Computed values

With DFT-HSE06, we obtain for orthorhombic Ir2CoSe6 (space group Pnnm) a calculated fundamental gap including spin–orbit effects of 0.00 eV.
Calculations on triclinic HfK4S4 (space group P-1) with r2SCAN+rVV10 yield an average electron effective mass of 0.58 m_e.
With r2SCAN+rVV10, we obtain for CaLaRh (space group P3m1) a wavelength of the reflectance dip of 390 nm and a reflectance at the dip of 42 %.
Calculations on Tl2GeS3 (space group P-1) with r2SCAN+rVV10 yield a mean net atomic charge of Tl from Bader analysis of 0.63 e, a mean net atomic charge of Ge from Bader analysis of 1.39 e and a mean net atomic charge of S from Bader analysis of -0.89 e.
Calculations on rhombohedral GaCuBa2 (space group R3m) with r2SCAN+rVV10 (remark: metallic, and in good metals electrons carry most of the heat) yield a bulk-to-shear modulus ratio of 2.75, a speed of longitudinal sound waves of 2.20 km/s, a vt of 1.09 km/s, a mean sound velocity vm of 1.22 km/s, a θD of 109 K and a minimum phonon thermal conductivity of 0.22 W/(m K).
With r2SCAN+rVV10, we obtain for monoclinic AgLa6Te5 (space group C2/m) a second-order elastic constant C11 of 92.8 GPa, a second-order elastic constant C12 of 32.8 GPa, a second-order elastic constant C13 of 49.7 GPa, a second-order elastic constant C22 of 92.6 GPa, a second-order elastic constant C23 of 49.0 GPa and a second-order elastic constant C33 of 76.1 GPa.
Calculations on monoclinic Ta2Te2Se (space group C2/m) with r2SCAN+rVV10 yield a second-order elastic constant C11 of 46.5 GPa, a second-order elastic constant C12 of 14.2 GPa, a second-order elastic constant C13 of 10.8 GPa, a second-order elastic constant C22 of 161 GPa, a second-order elastic constant C23 of 28.7 GPa and a second-order elastic constant C33 of 194 GPa.
With r2SCAN+rVV10, we obtain for hexagonal Am4OBr6 (space group P6_3mc) a magnetic moment of 2.55 μB per atom.
Calculations on K4U3O8(AsO4)2 (space group P21/c) with r2SCAN shifted to the HSE06 gap+SOC yield a refractive index at 589 nm for light polarized along b of 1.81, a refractive index at 589 nm normal to the ab plane of 1.83 and a na(589 nm) of 1.85.
Calculations on triclinic C16H16CoN2O4 (space group P-1) with r2SCAN+rVV10 yield a mean Bader atomic volume of nitrogen of 13.0 Å³, a mean Bader atomic volume of hydrogen of 6.2 Å³, a mean Bader atomic volume of cobalt of 9.8 Å³, a mean Bader atomic volume of carbon of 9.2 Å³ and a mean Bader atomic volume of oxygen of 15.6 Å³.
Calculations on CaRu2Sn2B (space group P4/mmm) with DFT-r2SCAN yield a plasma frequency of 3.28 eV, an RMS Fermi velocity of 4.78 ×10⁵ m/s, a ρλ of 24.0 ×10⁻¹⁶ Ω m², a plasma frequency along the direction where it is lowest of 3.11 eV, a maximum plasma energy ħω_p of 3.61 eV and a resistivity × MFP along the best axis of 20.4 ×10⁻¹⁶ Ω m².
Calculations on Ba2GeN2 (space group Cmce) with DFT-r2SCAN yield an absorption cross section per unit volume of a small sphere in water from 400 to 700 nm of 8.1 μm²/μm³ and an absorption cross section per unit volume of a small sphere in water from 700 to 1350 nm of 5.5 μm²/μm³.